RPBE//r²SCAN+rVV10 gives the reaction La-O-H* + Ti(OMe)4 → La-O-Ti(OMe)3* + MeOH (next cycle's ligand exchange; following O-H* + LaCp3 → O-La(C5H5)2* + CpH and then O-La(C5H5)2* + H2O → O-La(C5H5)(OH)* + CpH and then O-La(C5H5)(OH)* + H2O → O-La(OH)2* + CpH; the grafted La is bonded to two O and two OH of the surface) on (101)-oriented alpha-cristobalite SiO2 with a silanol number of 4.9 OH/nm2 (all single silanols) (lateral cell size 1.63 nm²) (remark: not checked against measurements; the starting surface has a lower form) a ΔE_ads of the pre-reaction complex (negative when bound) of -0.56 eV, a ΔE from infinitely separated reactants to infinitely separated products of -0.18 eV, a ΔE_rxn (separated reactants → separated products, best site found) of -0.51 eV, an energy of reaction with all products still adsorbed, relative to the isolated reactants of -0.36 eV and a desorption energy E_des of the gaseous product of 0.18 eV.

transition-state theory with Eckart tunneling on r²SCAN-D4//ωB97X-D3(BJ) predicts that the gas-phase silylation MoO2I2 + SiHCl3 → MoO2(SiCl3)I + HI (remark: not checked against measurements) has a log10 of the high-pressure-limit rate constant (cm³ molecule⁻¹ s⁻¹) at 100 °C of -37.6, a log10 of the high-pressure-limit rate constant (cm³ molecule⁻¹ s⁻¹) at 200 °C of -32.8, a log10 of the high-pressure-limit rate constant (cm³ molecule⁻¹ s⁻¹) at 300 °C of -29.6 and a log10 of the high-pressure-limit rate constant (cm³ molecule⁻¹ s⁻¹) at 400 °C of -27.3.

r²SCAN on HSE06 geometries predicts that the complex formed by W on the In site and a vacancy on the Ga sublattice (W(In)–V(Ga)) in InGaZnO4 (space group P2/m) (Ga and Zn ordered in rows, charge -1, spin 1/2, on the In site with 6 O at a mean 2.19 Å, about C1 symmetry, nucleus: Ga with 5 O at 1.79 to 2.14 Å, 3.62 Å from the atom with the most spin) (remark: sensitive to the k-mesh; the sign means little, as η is near 1) has a ⁶⁹Ga quadrupolar coupling constant C_Q of -39.2 MHz.

r²SCAN with semicore states predicts that a Ga atom (bonded to 4 O at 1.81 to 1.87 Å) (the highest in coupling of 3 such) in amorphous Ga-Zn oxide (Ga:Zn = 2:1) (defect-free, quenched sample 3) (remark: such values missed their lab check; a learned potential made the glass) has a ⁷¹Ga quadrupolar coupling constant C_Q of 22.8 MHz.

r²SCAN predicts that an O atom (bonded to 2 Ga and 2 Zn; 3.93 Å from the defect) at an O vacancy (charge 0; the missing O was bonded to 1 Ga and 2 Zn; nearest metals Zn at 1.3 Å, Ga at 1.6 Å, Zn at 1.7 Å, Zn at 3.4 Å and Ga at 3.5 Å) in amorphous oxide of Ga and Zn in the atomic ratio 1:2 (remark: not checked against measurements; a learned potential made the glass; with the core hole its sign may differ) has an O 1s binding energy shift in the initial-state approximation, relative to the O mean in the pristine film of 0.21 eV and an initial-state chemical shift of the O 1s XPS binding energy from the same atom's defect-free value of -0.12 eV.

r²SCAN gives an O atom (bonded to 2 In and 2 Zn; 3.03 Å from the defect) at interstitial H (charge -1; as a hydroxyl; nearest metals Zn at 2.3 Å, Zn at 2.3 Å, Zn at 2.5 Å, Zn at 2.5 Å and In at 2.6 Å) in amorphous In-Zn oxide (In:Zn = 1:5) (remark: such values missed their lab check; a learned potential made the glass; it may ionize in a larger cell; metals trap two of the electrons, and in HSE06 such forms are almost never as stable as charge +1; the sign means little, as η is near 1) a ¹⁷O NMR quadrupolar coupling parameter C_Q of -1.49 MHz and a quadrupole asymmetry parameter η of 0.94.

DD-r²SCAN predicts that the complex formed by In on the Ga site and a vacancy on the Ga sublattice (In(Ga)–V(Ga)) in GaN (spin state with total moment 2 μB for defect charge +1 and 3 μB for defect charge 0) (remark: the same atoms are lower as another defect; may be a broken-symmetry spin state; the spin is unsure) has a configuration coordinate displacement ΔQ for the +1/0 transition of 2.09 amu^½ Å and a maximum displacement of any atom between the q = +1 and q = 0 geometries of 0.23 angstrom.

RPBE on r²SCAN geometries predicts that Al on W's site in amorphous W64B20N16 (mean over sites) (remark: not checked against measurements; a learned potential made the glass; other atoms move most in some hops; only 2 sites gave a value; sites were chosen for an easy hop of the host's atom) has an activation energy of the vacancy hop relative to that of W itself (difference in barriers minus vacancy binding) of -0.79 eV.

r²SCAN+rVV10 on rev-vdW-DF2 geometries gives an ordered monolayer of the thiol C11H24OS (R-SH → RS* + ½ H2, R = 11-hydroxyundecyl) on bare Al(111) (4.84 molecules per nm², 1 per cell) (remark: not checked against measurements) a substrate work function before coating of 4.21 eV.

HSE gives Cl on O's site next to Sc on Zr's site in monoclinic ZrO2 (space group P21/c) (charge +1, spin 1/2, on the O site with 3 Zr at a mean 2.09 Å, about C1 symmetry, nucleus: O with 4 Zr at 2.16 to 2.27 Å, 2.82 Å from the atom with the most spin) (remark: this charge is never the stable one) a Fermi contact hyperfine coupling a_iso of ¹⁷O of -4.48 MHz, a ¹⁷O anisotropic HFCC A_aniso (A∥ = A_iso + 2A_aniso) of -3.69 MHz, a nuclear quadrupole coupling constant of ¹⁷O of -0.87 MHz, a η of 0.20, a site spin magnetisation (Voronoi-cell integration) of 0.019 electrons and an integrated s spin density inside the atomic PAW sphere of 0.001 electrons.

DD-RSH-CAM predicts that Li on the Mg site (Li(Mg)) in MgZnSe2 (space group P-4m2) (alloy with ordered site occupancies) (remark: this method missed its lab check) has a transition level ε(1+/1-) measured from the VBM of 0.81 eV and a transition level ε(1+/1-) measured down from the CBM of 2.94 eV.

rev-vdW-DF2 gives the saddle-point configuration for an inward F hop at the (Ni,Si)-terminated NiSi(111) surface (b shortest, c longest axis, 1.3 F atoms/nm², between the most stable site on top and the most stable within 2.15 Å depth) (remark: a whole plane shifted sideways, so it may depend on the slab's size; the saddle leads to a state with a displaced host atom) a Δr_max (host atoms) of 1.66 angstrom and an energy penalty for host lattice deformation of 1.82 eV.

RPBE on r²SCAN geometries gives vacancy-mediated Mn diffusion in TaN (space group P-6m2) (occupying the N lattice site, associated with a missing N atom) (remark: not checked against measurements) a solute–vacancy binding energy (positive = attractive) of 0.89 eV.

r²SCAN ΔSCF on r²SCAN+rVV10 geometries predicts that an N atom (in C2H6N; bonded to 2 C, and to Hf of the surface) of the adsorbed product of the step Ta(NMe2)5 → Ta(NMe2)4* + NMe2* on clean m-HfO2(-111) (adsorbed at an areal density of 0.76/nm²) (remark: not checked against measurements; the product may have lower forms) has a N 1s binding energy shift with respect to N bonded to 2 C and Ta in gaseous pentakis(dimethylamido)tantalum, average of 5 such atoms of -0.72 eV, a ground-state (initial-state) contribution to the N 1s binding-energy shift relative to N bonded to 2 C and Ta in gaseous Ta(NMe2)5, averaged over 5 such atoms of 0.17 eV and a ΔE_FS, final-state part of the N 1s CLS referenced to N bound to 2 C and Ta in gaseous Ta(N(CH3)2)5, mean of 5 such atoms of -0.89 eV.

optB88-vdW//rev-vdW-DF2 predicts that the reaction Si3H8* → SiH3SiH2SiH2* + H* on Si-terminated IrSi(011) (axes b < a < c) precovered with 4.4 PF3 per nm² (1.57 nm² cell) (remark: the same calculation in rev-vdW-DF2 missed its lab check on clean surfaces' barriers) has an activation energy from the adsorbed reactant of 1.10 eV, a reverse activation energy relative to the separately adsorbed products of 1.52 eV and a transition-state energy referenced to the vapour-phase reactant of 0.53 eV.

rev-vdW-DF2 gives the reaction Ti(CH3)2Cp2* → Ti(cyclo[CCHCHCHCH])(CH3)2(Cp)* + H* on Si-terminated C54-TiSi2(111) precovered with 8.8 Cl per nm² (lateral cell area: 1.82 nm²) (remark: this method missed its lab check on clean surfaces' barriers; the surface itself rearranges; the layer rearranges into a lower form than its reference; the barrier may be far too high, as the path may not begin at the reactant's lowest pose; counts from the reactant's rearranged layer; the top may be too high, as its layer is in a higher form than the reactant's; may include a further rebuilding of the surface) an activation energy from the adsorbed reactant of 2.81 eV.

r²SCAN predicts that the V_N–C complex in TiN (space group Fm-3m) (nearest neighbors of C: 6 Ti) has a partial charge on carbon from Bader analysis of -1.94 e and a QTAIM atomic basin volume of C of 11.8 Å3.

r²SCAN+rVV10 gives Zn single atom + V_Te(top) + V_Te(bottom), same column, in free-standing 1H-MoTe2 monolayer (remark: this method missed its lab check; the path didn't fully converge; may not be converged) an energy at the top of the pass-through barrier, relative to the atom far from the sheet of -0.36 eV, a transition-state energy for passing through the sheet, relative to bulk Zn of 1.33 eV and a transition-state energy of through-layer migration, adatom on the pristine layer as reference of -0.15 eV.

PW6B95-D3(BJ)//ωB97X-D3(BJ) predicts that the product complex of the gas-phase reaction Hf(MeCp)2(CH3)2 + Si(NH2)4 → Hf(MeCp)(CH3)2(NH2) + Si(NH2)3(cyclo[C(CH3)CHCHCHCH]) (singlet; second reactant: a molecular model of an amino group; surface modeled: silicon nitride) (remark: not checked against measurements) has a relative enthalpy ΔH at 298 K (isolated reactants taken as zero) of 83.8 kJ/mol.

DD-r²SCAN gives the complex formed by Cl on the C site and vanadium on the Si site in 4H-SiC (space group P6_3mc) (energetically preferred configuration in each charge state) (remark: the spin is unsure; not checked against measurements) a lowest diagonal component of the elastic dipole tensor in its principal axes, for charge state +1 and a Fermi level at the valence band edge (positive if it swells the crystal) of 10.1 eV, an elastic dipole P_mid (intermediate eigenvalue, positive for outward expansion of the crystal), charge +1, E_F = VBM of 27.5 eV and a largest principal elastic dipole component, q = +1, Fermi level referenced to and set at the VBM (positive sign for lattice dilation) of 29.2 eV.

transition-state theory on rev-vdW-DF2//r²SCAN+rVV10 gives the reaction O-H* + O-AlMe(OiPr)* → (O)2Al(OiPr)* + CH4 (later ligand exchange; following O-H* + AlMe2(OiPr) → O-AlMe(OiPr)* + CH4; the grafted Al is bonded to one O and one OH of the surface) on Si(100)-(2×1) fully terminated by H–Si–Si–OH dimers, all oriented the same way along the row (lateral cell size 1.18 nm²) (remark: r2SCAN+rVV10 missed its lab check on barriers) a log₁₀ k at 100 °C (barrier crossing, k in s⁻¹) of 3.5, a log₁₀ k at 200 °C (barrier crossing, k in s⁻¹) of 5.4, a log₁₀ k at 300 °C (barrier crossing, k in s⁻¹) of 6.7 and a log₁₀ k at 400 °C (barrier crossing, k in s⁻¹) of 7.6.

r²SCAN+rVV10 on rev-vdW-DF2 geometries predicts that an ordered monolayer of the carboxylic acid C13H23F3O2 (R-COOH → RCOO* + ½ H2, R = 12,12,12-trifluorododecyl) on bare (110)-oriented tungsten surface (areal density 4.04 nm⁻², 2-molecule supercell) (remark: not checked against measurements; a carboxylate has bent over, and binds through its carbon too) has a monolayer formation energy per molecule from the uncoated substrate and the vapor (negative values favorable) of -3.28 eV.

r²SCAN predicts that an unsupported nanowire of diameter 0.78 nm with its axis along [110], made of ScAl (space group Pm-3m) (longitudinal transport at 300 K, one 12-atom Al6Sc6 unit per period) (remark: not checked against measurements; magnetic here, unlike the bulk, perhaps spuriously) has a ballistic conductance at -0.2 eV relative to the Fermi level of 1.35 G₀, a ballistic conductance at -0.1 eV relative to the Fermi level of 1.02 G₀, a ballistic conductance at +0.1 eV relative to the Fermi level of 1.14 G₀ and a ballistic conductance at +0.2 eV relative to the Fermi level of 1.97 G₀.

LAK ΔSCF on r²SCAN geometries predicts that the nearest metal to an H on metal at an O vacancy holding one H (charge -1; with two electrons trapped on metals) in amorphous phase of In-Ga-Zn-O with 3:1:1 cation stoichiometry (remark: not checked against measurements; a learned potential made the glass; without the cell's charged background, about 0.2 eV higher per unit of positive charge; most sites may ionize in a larger cell; some sites include a lasting rearrangement of the glass; most sites are probably less stable than at charge +1) has a chemical shift of the In 3d binding energy with respect to its average in the defect-free film, averaged over the 4 In atoms bound to 4 O and 1 H of -0.06 eV and a chemical shift of the In 3d binding energy with respect to its average in the defect-free film, averaged over the 6 In atoms bound to 5 O and 1 H of 0.00 eV.